Calculated properties

Ge(100)-(2×1), with one H on each dimer atom, band of the N-C stretch of CH3 bonded to N (mixed with the C-C stretch of CH3 bonded to C; rock of CH3 bonded to C; one mode per cell) at the reacting site after the step Ge-H* + Hf(NEtMe)4 → Ge-NEtMe* + HfH(NEtMe)3, 1.3 nm² cell | r2SCAN+rVV10 (remark: not checked against measurements; the product may have lower forms) | IR band intensity per simulation cell (electric field along the surface normal) 10 km/mol
clean Si(111)-2 × 2 bearing adatoms, band of the bend of SiH bonded to two Cl and Si (the higher in wavenumber of 2 such; one mode per cell) at the reacting site after the step SiH2Cl2(g) → SiHCl2* + H* (at an adatom and the nearest rest atom (bare Si and bare Si)), 1.5 nm² cell | rev-vdW-DF2 (remark: not checked against measurements; the product may have lower forms) | IR band intensity per simulation cell (electric field along the surface normal) 0.3 km/mol
β-Si3N4(0001) surface terminated with 6.0 NH2 and 6.0 NH per nm², band of the scissor of NH2 bonded to Si (one mode per cell) at the reacting site after the step N-Hf(NH2)(NMe2)2* + NH3 → N-Hf(NH2)2(NMe2)* + HNMe2 (earlier: Hf(NMe2)4 binds at N-H and loses NMe2 as HNMe2, then NH3 replaces the grafted group's NMe2 with NH2, releasing HNMe2), 1.5 nm² cell | r2SCAN+rVV10 (remark: not checked against measurements; the product may have lower forms) | IR band intensity per simulation cell (electric field along the surface normal) 1.4 km/mol
hydroxylated (101) face of α-cristobalite SiO2 with 4.9 OH nm⁻² present as single silanols, band of the Si-O stretch of OH bonded to Si (mixed with the motion of the slab's own bonds; 2 modes per cell) at the reacting site after the step O-H* + BCl3 → O-BCl2* + HCl, 1.6 nm² cell | r2SCAN+rVV10 (remark: not checked against measurements; the product may have lower forms) | IR band intensity per simulation cell (electric field along the surface normal) 48 km/mol
amorphous InGaZnO4 with 6.9 OH per nm², band of the rock of CH3 bonded to Al (the higher in wavenumber of 2 such; 2 modes per cell) at the reacting site after the step O-H* + AlMe3 → O-AlMe2* + CH4, 1.2 nm² cell | rev-vdW-DF2 (remark: not checked against measurements; one small patch, and a learned potential made the glass; the product may have lower forms) | IR band intensity per simulation cell (electric field along the surface normal) 20 km/mol
Mo(110), with half a layer of O in threefold hollows (2×1), band of the skeletal bend at N bonded to two C and two Mo (mixed with the antisymmetric Mo-N stretch of N bonded to two C and two Mo; the lower in wavenumber of 2 such; one mode per cell) at the reacting site after the step SiMe3(NMe2) → SiMe3* + NMe2*, 1.1 nm² cell | rev-vdW-DF2 (remark: not checked against measurements; the product may have lower forms) | IR band intensity per simulation cell (electric field along the surface normal) 0.0 km/mol
hydroxylated α-Al2O3(0001) with a bridging OH density of 15.3 nm⁻², band of the O-H stretch of hydrogen-bonded OH bonded to two Al (the higher in wavenumber of 2 such; one mode per cell) at the reacting site before the step O-SiMe3* + Al2Me6 → O-Al2Me5* + SiMe4 (earlier: SiMe3(NMe2) binds at O-H and loses NMe2 as HNMe2), 1.4 nm² cell | DFT-PBEsol (remark: not checked against measurements; rough, from few k-points) | IIR per cell (in-plane, x + y) 110 km/mol
clean (111) surface of rhodium, band of the Rh-N stretch of NH2 bonded to N and Rh (mixed with the skeletal bend at NH bonded to N and two Rh; one mode per cell) at the reacting site after the step N2H4 → NHNH2* + H* (N2H4 dissociates at a bond to H), 1.0 nm² cell | r2SCAN+rVV10 (remark: not checked against measurements; the product may have lower forms) | IR band intensity per simulation cell (electric field along the surface normal) 0.1 km/mol
AlN(10-10), with one OH on each top Al and one H on each top N, band of the N-H stretch of weakly hydrogen-bonded NH bonded to three Al (one mode per cell) at the reacting site before the step O-H* + HfCl4 → O-HfCl3* + HCl, 0.9 nm² cell | r2SCAN+rVV10 (remark: not checked against measurements) | IR band intensity per simulation cell (electric field along the surface normal) 16 km/mol